Simulation summary

* Sn3SSe5 [No. 157], two-dimensional crystal, 2 layers: PET-OMat-S+D3(BJ) (machine-learned potential) cleavage energy 0.38 J/m²
* HfTi2GeO8 [C222], neutral O vacancy (next to 1 Hf and 2 Ti), 36-atom cell, from the pure elements: PBE (remark: doubtful: it includes the strain energy of another functional's geometry) E_form 5.35 eV
* Ag2ZnSiSe4 [I-4], (100) surface, 6.0 Å film: PBE mean NN distance 2.357 angstrom, distance between the top and bottom atomic planes of the slab 6.275 angstrom, shortest interatomic contact 2.214 angstrom
* Ru3Pt [No. 44], neutral vacancy on the ruthenium sublattice (next to 3 Pt and 9 Ru), 36-atom cell: r2SCAN mean radial displacement of the defect's first coordination shell (positive outward) -0.013 angstrom, max. displacement of host atoms 0.057 angstrom